DFT results

r2SCAN meta-GGA gives Cr₂CoIr (I4/mmm, no. 139) (remark: With all its spins parallel, the crystal lies 191 meV per spin above this order in r2SCAN, which is far less than in the model. So its spins don't follow the model, and none of these values can be relied on) an asymptotic Curie temperature of -2190 K.
r²SCAN+rVV10 gives RbLiRhCl₆ (C2, no. 5) an asymptotic Curie temperature of -59 K.
r²SCAN+U predicts that HgZnNiF₆ (P3̄1c, no. 163) has an asymptotic Curie temperature of -1.9 K.
r²SCAN+U predicts that O3-sodium ferrite has an asymptotic Curie temperature of 68 K.
r²SCAN+rVV10 predicts that C12H10CoN4O6V2 (P-1) has an asymptotic Curie temperature of -22 K.
r²SCAN+U predicts that K4Na2Fe(HF2)3F6 (P2) has an asymptotic Curie temperature of -1.7 K.
r2SCAN meta-GGA predicts that Rb3Gd(PO4)2 (P-3m1) has an asymptotic Curie temperature of -0.37 K.
r²SCAN+U predicts that FeSnF₆ (C2/m, no. 12) has an asymptotic Curie temperature of -26 K.
r²SCAN+U predicts that Ni2O(SO4) (C2/m) has an asymptotic Curie temperature of 19 K.
r2SCAN meta-GGA gives VSiTe (P4/nmm, no. 129) (remark: With all its spins parallel, the crystal lies 6.5 meV per spin above this order in r2SCAN+rVV10, which is far less than in the model. So its spins don't follow the model, and none of these values can be relied on) an asymptotic Curie temperature of 109 K.
r²SCAN+U predicts that RbNa₂Mn₃(P₂O₇)₂Cl (C2/c, no. 15) has an asymptotic Curie temperature of -34 K.
r2SCAN meta-GGA gives CdIrF₆ (R3̄, no. 148) an asymptotic Curie temperature of -0.71 K.
r²SCAN+rVV10 gives CsGd₃CCl₆ (C2/m, no. 12) an asymptotic Curie temperature of -135 K.
r2SCAN meta-GGA predicts that Ba₃AgSi₂O₈ (C2/m, no. 12) has an asymptotic Curie temperature of -39 K.
r2SCAN meta-GGA predicts that LaCu3Pd4O12 (Im-3) has an asymptotic Curie temperature of -58 K.
r2SCAN meta-GGA gives Ni₂CoSi (P2₁/m, no. 11) an asymptotic Curie temperature of 133 K.